First-principles data

monoclinic ZrO$_{2}$ [P2$_{1}$/c], Y$_\text{Zr}$-Hf$_\text{Zr}$ complex, charge +1, spin 1, about C1 symmetry, nucleus: O with 3 Zr at 2.09 to 2.40 Å and 1 O at 2.26 Å, 2.68 Å from the atom with the most spin by PBEsol on HSE06 geometries → isotropic hyperfine parameter a for ¹⁷O -22.2 MHz, uniaxial hyperfine constant b of the oxygen-17 nucleus (A∥ = a + 2b) -26.8 MHz, eQV_zz/h at the ¹⁷O nucleus -5.51 MHz, N↑ − N↓ in the atom's Voronoi cell 0.496 electrons
α-Al$_{2}$O$_{3}$, Zn$_\text{Al}$-C$_\text{O}$ complex, charge -1, spin 1, about C1 symmetry, nucleus: O with 4 Al at 1.84 to 1.97 Å, 2.71 Å from the atom with the most spin by HSE06 → isotropic hyperfine parameter a for ¹⁷O -13.6 MHz, uniaxial hyperfine constant b of the oxygen-17 nucleus (A∥ = a + 2b) -3.19 MHz, eQV_zz/h at the ¹⁷O nucleus 2.16 MHz, electric field gradient asymmetry parameter 0.41, N↑ − N↓ in the atom's Voronoi cell 0.041 electrons, s-orbital spin population in the atom's PAW sphere 0.003 electrons
baddeleyite-type HfO$_{2}$, S$_\text{O}$-Ba$_\text{Hf}$ complex, charge -1, spin 1/2, on the O site with 3 Hf at a mean 2.08 Å, about C1 symmetry, nucleus: O with 4 Hf at 2.14 to 2.29 Å, 2.89 Å from the atom with the most spin by r2SCAN on HSE06 geometries (remark: this charge is never the stable one; in a test radical the isotropic part was over 25% off the all-electron value) → isotropic hyperfine parameter a for ¹⁷O -6.39 MHz, uniaxial hyperfine constant b of the oxygen-17 nucleus (A∥ = a + 2b) -2.26 MHz